Computed values

RbLaSeS in R3m, evaluated at temperature T = 300 K by r2SCAN+rVV10 → lattice thermal conductivity within one 100 nm grain (a) 2.8 W/(m K), lattice thermal conductivity within one 100 nm grain (b) 2.8 W/(m K), lattice thermal conductivity within one 100 nm grain (c) 1.3 W/(m K)